DFT results

amorphous Si3N4 surface with 4.3 NH2 and 4.3 NH groups per nm², Hf atom (bonded to 4 O, and to 2 N of the surface) of intact adsorbed Hf(OMe)4, coverage 0.86 per nm² by PBEsol ΔSCF on r2SCAN+rVV10 geometries (remark: its lab check passed, but had no case like this; one small patch, and a learned potential made the glass; the surface is metastable, as it has a lower form; its calibration, in a metal, may not carry over; less sure for a transition metal in a compound) -> EB(Hf 4f7/2) (adsorbate-free surface E_vac = 0, calibrated to one experimental line) 20.01 eV
a parallel bilayer of SnS2 on H-MoTe2 in AbA BcA stacking, sites lettered from the bottom, anions in capitals, strained to a common lattice by HSE06 on r2SCAN+rVV10 geometries (remark: not checked against measurements) -> energy of the valence band top at K measured from the vacuum level above -5.402 eV, VBM weight on layer 1 from the bottom 100 %, VBM weight on layer 2 from the bottom 0.00 %, CB edge position (M point) vs. top vacuum level -4.807 eV, fraction of the CBM state localized on layer 1 from the bottom 6 %, fraction of the CBM state localized on layer 2 from the bottom 94 %
clean NiAl(110), Cl atom (bonded to Al and 2 Ni of the surface) of reacted SOCl2 (split into OS (on Al and Ni) and 2 × Cl (on Al and Ni)), coverage 1.08 per nm² by r2SCAN+rVV10 (remark: other products may be lower) -> r(Cl_ads–Al_surf) 2.32 Å, shortest adsorbate–surface Cl–Ni distance 2.45 Å, length of the longest bond from chlorine to surface nickel 2.47 Å, z − z(top heavy atom of the adsorbate-free surface) 1.7 Å
a-SiO2 with Pt(111) top and bottom electrodes, Pt atom (bonded to 12 Pt at 2.73 to 2.85 Å; 4.5 Å into the electrode from the electrode's outer plane) in a stack by PBEsol ΔSCF on r2SCAN geometries (remark: atoms' shifts narrowly missed their lab check; one small model of the interface; the stack has a lower, rebuilt form) -> ΔEB(Pt 4f) relative to the mean line inside the electrode -0.01 eV, initial-state contribution to the Pt 4f core-level shift relative to the mean line inside the electrode -0.01 eV, Pt 4f final-state shift (screening part only) relative to the electrode-interior mean 0.00 eV